Calculated properties

crystal; symmetry; case; functional; remark; result
Al vacancy near the interface of Si3N4 on polar Al0.25Ga0.75N surfaces; -; 5.8 Å from interface 1 toward the Al0.25Ga0.75N bulk, metal-polar (0001) Al0.25Ga0.75N/Si3N4 boundary, bonds to 4 N; DFT (r2SCAN); "one site in one model; a metastable level in HSE06; the defect moves or rebonds away from this site; a broken-symmetry spin state; the same calculation in HSE06 missed its lab check"; +2/+1 trap level above the Al0.25Ga0.75N valence band edge 0.60 eV
non-crystalline In–Ga–Zn oxide with [In]:[Ga]:[Zn] = 2:3:1; -; "O atom (bonded to 1 In, 1 Ga and 1 Zn; 2.85 Å from the defect) at an O vacancy (charge +2; the missing O was bonded to 2 Ga and 1 Zn; nearest metals Zn at 2.2 Å, In at 2.5 Å, Ga at 2.7 Å, Ga at 3.0 Å and Zn at 3.2 Å)"; LAK on r²SCAN geometries; "such values missed their lab check; a learned potential made the glass"; oxygen-17 quadrupolar coupling C_Q 5.84 MHz
overlayer of Al2O3 on (001)-oriented In0.5Ga0.5As terminated by cations; -; "Ga atom (bonded to 1 O at 1.83 Å and 2 As at 2.45 to 2.47 Å; 3.2 Å from the defect's centre; 0.6 Å into the In0.5Ga0.5As from the interface) at an O vacancy (charge +2; 0.8 Å into the amorphous Al2O3 from the interface) in a stack"; r²SCAN ΔSCF on HSE06 geometries; "atoms' shifts narrowly missed their lab check; one small model of the interface; the alloy is an ordered stand-in; atoms move off their sites"; Ga 2p core-level shift (CLS) referenced to the same atom in the defect-free cell 0.42 eV
galena (PbS); Fm-3m; aluminum interstitial (Al_i); r²SCAN+rVV10; -; aluminum Bader net charge at a total defect charge of +3 2.34 e
bare W(110) substrate; -; ordered monolayer of the alcohol C10H5F17O (R-OH → RO* + ½ H2, R = 1H,1H,2H,2H-perfluorodecyl), 2.83 molecules/nm², 1 per cell; rev-vdW-DF2; "this kind of calculation missed its lab check; such tilts were far too large"; chain tilt angle from the surface normal 48 deg
the product complex of the gas-phase ligand exchange Cu(iPr-amd) + AlI3 → CuI + Al(iPr-amd)I2; -; "singlet; iPr-amd: N,N'-diisopropylacetamidinate"; ωB97X-D3(BJ); -; "molar entropy at 298 K and 1 bar referenced to the isolated reactants -185.6 J/(mol K); Cu–I distance for the extra bond between the two reactants 2.48 Å; Mayer bond order of the extra copper–iodine bond connecting the two reactant fragments 0.68; C–Al distance for the extra bond between the two reactants 2.29 Å; Mayer bond order of the extra carbon–aluminum bond connecting the two reactant fragments 0.14; Hirshfeld fragment charge (first reactant) 0.28 e"
beta-Ga2O3; C2/m; zinc incorporated on the gallium sublattice (Zn_Ga), Ga site surrounded by 4 O atoms averaging 1.84 Å away, m_tot(q = +1) = 2 μB, m_tot(q = 0) = 1 μB, q = 0 not in its ground-state configuration; hybrid DFT (HSE06); "from an extrapolated curve; such values missed their lab check"; "structural relaxation energy of the q = +1 state from the atomic positions of the q = 0 state 1.01 eV; Huang–Rhys factor S for relaxation in charge state +1 from the geometry of charge state 0 25"
non-crystalline In–Ga–Zn oxide with [In]:[Ga]:[Zn] = 4:1:1; -; "O atom (bonded to 4 In; 3.19 Å from the defect) at interstitial H (charge +1; as a hydroxyl; nearest metals In at 2.7 Å, Zn at 2.7 Å, Zn at 2.8 Å, In at 2.8 Å and In at 2.9 Å)"; DFT (r2SCAN); "not checked against measurements; a learned potential made the glass; without the cell's charged background, about 0.2 eV higher per unit of positive charge; with the core hole its sign may differ"; "O 1s binding energy shift in the initial-state approximation, relative to the O mean in the pristine film 0.41 eV; defect-induced initial-state shift in the O 1s binding energy of the same atom 0.10 eV"
V_O–N complex near the a-HfO2/a-In3GaZn2O8 interface; -; depth in a-HfO2 = 0.1 Å, relative to interface 1; hybrid DFT (HSE06); "one site in one model; a lower state of another sort isn't counted; a lower structure may be missing; includes a wider rearrangement of the stack; not checked against measurements"; "E_reaction (passivation, N2 reservoir) at EF = E_midgap of amorphous In3GaZn2O8, negative for exothermic 1.80 eV; ΔE of the reaction defect + NH3 → passivated defect + 3/2 H2 at EF = midgap of amorphous In3GaZn2O8 (ΔE < 0 exothermic) 2.91 eV"
a free-standing (100) film of 6 cation layers cut from polar orthorhombic (Pca21) Hf0.5Zr0.5O2; -; polar axis c, Hf and Zr in alternate planes, 1×2 cell, bare, doped with 1 La for Hf and 1 interstitial H per 51 Å² cell, dopants in the outermost cation layer at the face with the lower vacuum level before doping; r²SCAN+rVV10; "not checked against measurements; the doped film is only metastable"; "mean change on doping in the bond vectors of cation layer 1, counted from the face with the higher vacuum level before doping 0.00 Å; mean change on doping in the bond vectors of cation layer 2, counted from the face with the higher vacuum level before doping 0.01 Å; mean change on doping in the bond vectors of cation layer 3, counted from the face with the higher vacuum level before doping 0.01 Å; mean change on doping in the bond vectors of cation layer 4, counted from the face with the higher vacuum level before doping 0.03 Å; mean change on doping in the bond vectors of cation layer 5, counted from the face with the higher vacuum level before doping 0.11 Å; mean change on doping in the bond vectors of cation layer 6, counted from the face with the higher vacuum level before doping 0.35 Å"
third transition state in the aqueous cleavage of the W-O bond of WO2(OH)-OWO2OH (a cluster model of WO3) by acetic acid; -; "3 further explicit waters, etchant at 1 mol/L, a path on which the metal first binds the new group; at this point: W-O breaks"; B3LYP-D4/C-PCM; -; "W(central)–O(leaving) bond length 3.231 Å; unsigned wavenumber of the imaginary mode 53 cm^-1"
4H-SiC; P63mc; ruthenium interstitial (Ru_i), 4H polytype, charge +1, spin 1/2, about Cs symmetry, nucleus: Si with 4 C at 1.78 to 2.01 Å and 1 Ru at 2.17 Å, 2.17 Å from the atom with the most spin, mean of 2 alike; hybrid DFT (HSE06); the isotropic part lacks core polarization; "²⁹Si a_iso -0.87 MHz; b(²⁹Si) (A∥ = a + 2b) -6.44 MHz"
non-crystalline In–Ga–Zn oxide with [In]:[Ga]:[Zn] = 3:2:1; -; "Zn atom (bonded to 5 O; to 4 O without the defect; 2.76 Å from the defect) at interstitial H (charge +1; as a hydroxyl; nearest metals Zn at 2.4 Å, In at 2.6 Å, Zn at 2.8 Å, Ga at 3.2 Å and Ga at 3.4 Å)"; DFT (r2SCAN); "not checked against measurements; a learned potential made the glass; without the cell's charged background, about 0.2 eV higher per unit of positive charge; with the core hole its sign may differ"; "Zn 1s binding energy shift in the initial-state approximation, relative to the Zn mean in the pristine film -0.07 eV; defect-induced initial-state shift in the Zn 1s binding energy of the same atom -0.21 eV"
the reaction iPr-amd* → CH3CH(CH3)NC(CH3)NC(CH3)CH3* + H* on Al-terminated NiAl(100); -; iPr-amd: N,N'-diisopropylacetamidinate; r²SCAN+rVV10//rev-vdW-DF2; the same calculation in rev-vdW-DF2 missed its lab check; activation energy from the adsorbed reactant 0.64 eV
HfSi(210) surface reaction SiHF3* → SiHF2* + F* (Si-terminated slab, cell edges b < c < a); -; -; r²SCAN+rVV10//rev-vdW-DF2; not checked against measurements; reaction energy E_rxn, non-interacting separate adsorbates 0.04 eV
SiH4 on Si-terminated NiSi2(111) with 1.7 preadsorbed PF3 per nm²; -; cell cross-section 1.15 nm^2; rev-vdW-DF2; -; Si–H bond distance in the adsorbate 1.49 Å